formula & method & shortest adsorbate-to-substrate Ru–Al bond distance [Å] & shortest adsorbate-surface Ru-Ru bond length [Å] & shortest adsorbate-to-substrate N–Al bond distance [Å] & d_Ru–C of the adsorbed species [Å] & longest C-N bond length in the adsorbate [Å] & d_C–C of the adsorbed species [Å] \\
\hline
Ru(CH3NC(CH3)NCH2) adsorbed on Al-terminated RuAl(100) & rev-vdW-DF2 & 2.44 & 2.83 & 1.96 & 2.07 & 1.46 & 1.51 \\